Computed values

LiBa3RhO6 (C2/c) by r²SCAN -> net magnetization 0.14 T
orthorhombic F₅Fe₄O₃ (No. 63) by r²SCAN+U -> net magnetization 0.086 T
orthorhombic Co₅Ti₆Zn (No. 71) by r²SCAN -> net magnetization 0.30 T, P(E_F) 60 %
cubic ordered Zr₀.₅Ti₀.₅Ta₀.₅Nb₀.₅ (No. 216) by r²SCAN -> net magnetization 0.24 T, P(E_F) 21 %
monoclinic Cl₄NpO₂Rb₂ (No. 12) by r²SCAN+rVV10 -> net magnetization 0.051 T
cubic N₈Ti₇V (No. 225) by r²SCAN -> net magnetization 0.088 T, P(E_F) -17 %
monoclinic NiPd₈Pt₂ (No. 12) by r²SCAN -> net magnetization 0.31 T, P(E_F) -47 %
zircon-type ytterbium orthovanadate by r²SCAN -> net magnetization 0.15 T